Compound  Space group  Theory  Result
tetragonal VCrRh6  P4/mmm  DFT (r2SCAN)  field gradient Vzz (V) -0.32 ×10²¹ V/m²; field gradient's asymmetry (V) 0.00; quadrupole coupling size (V) 0.405 MHz; highest NQR line (V) 0.087 MHz; field gradient Vzz (Cr) 0.65 ×10²¹ V/m²; field gradient's asymmetry (Cr) 0.00
hexagonal VRhAs  P-62m  DFT (r2SCAN)  field gradient Vzz (V) 3.59 ×10²¹ V/m²; field gradient's asymmetry (V) 0.91; quadrupole coupling size (V) 4.51 MHz; highest NQR line (V) 0.880 MHz; field gradient Vzz (Rh) -3.57 ×10²¹ V/m²; field gradient's asymmetry (Rh) 0.45
tetragonal NiPt  P4/nmm  DFT (r2SCAN)  field gradient Vzz (Ni) 1.22 ×10²¹ V/m²; field gradient's asymmetry (Ni) 0.00; quadrupole coupling size (Ni) 4.80 MHz; highest NQR line (Ni) 2.40 MHz
CaLaNi2Pt6B2  Cmmm  DFT (r2SCAN)  field gradient Vzz (Ca) 2.25 ×10²¹ V/m²; field gradient's asymmetry (Ca) 0.15; quadrupole coupling size (Ca) 2.22 MHz; highest NQR line (Ca) 0.475 MHz; field gradient Vzz (La) 9.17 ×10²¹ V/m²; field gradient's asymmetry (La) 0.08
monoclinic Li4MnV3O8  C2/m  r2SCAN+U  field gradient Vzz (Mn) -4.40 ×10²¹ V/m²; field gradient's asymmetry (Mn) 0.28; quadrupole coupling size (Mn) 35.1 MHz; highest NQR line (Mn) 10.4 MHz
monoclinic Rb2Ga2Sb2Se  C2/m  r2SCAN+rVV10  field gradient Vzz (Se) 34.4 ×10²¹ V/m²; field gradient's asymmetry (Se) 0.14
orthorhombic Hf2ZrCo4Si4  Immm  DFT (r2SCAN)  field gradient Vzz (Hf) -7.32 ×10²¹ V/m²; field gradient's asymmetry (Hf) 0.96; quadrupole coupling size (Hf) 596 MHz; highest NQR line (Hf) 115 MHz; field gradient Vzz (Zr) -2.94 ×10²¹ V/m²; field gradient's asymmetry (Zr) 0.00
Ca2YSnN  P4/mmm  DFT (r2SCAN)  field gradient Vzz (Sn) -6.04 ×10²¹ V/m²; field gradient's asymmetry (Sn) 0.00; field gradient Vzz (N) -0.59 ×10²¹ V/m²; field gradient's asymmetry (N) 0.00; quadrupole coupling size (N) 0.294 MHz; highest NQR line (N) 0.220 MHz